Simulation summary

a learned potential, in random cells that it relaxed and DFT didn't predicts that LuCuFeO₄ (space group Cm, monoclinic) (pair: Cu Fe) has an ordering energy E_ord calculated with an ML potential of -39 meV atom⁻¹. a learned potential, in random cells that it relaxed and DFT didn't gives Ta₄BeB₇ (space group P6̄m2, hexagonal) (pair: B Be) an ordering energy E_ord calculated with an ML potential of 6 meV atom⁻¹. a learned potential, in random cells that it relaxed and DFT didn't gives K3NaS2 (space group Ibam) (pair: K Na) an ordering energy E_ord calculated with an ML potential of 5 meV atom⁻¹.